At the HSE06 level, a neutral Ga vacancy (site 3 of 4) in Ga4AlP2As3 (#1) (30-atom cell) shows a calculated max. energy gap near EF of 1.490 eV, a calculated electronic gap between occupied and empty levels of 0.000 eV and a largest single-site spin moment (m_max) of 0.201 μ_B.
At the rVV10 level, N substituting for C in H3Sn2PCO3Cl2 (P-1) (1 in 4) shows a calculated max. energy gap near EF of 2.424 eV and a calculated electronic gap between occupied and empty levels of 0.000 eV.